{"formula": "LiNiP", "sg": "P4/nmm", "xc": "r²SCAN", "intrinsic (phonon-limited) resistivity along the easy transport direction at room temperature [μΩ·cm]": 26.76}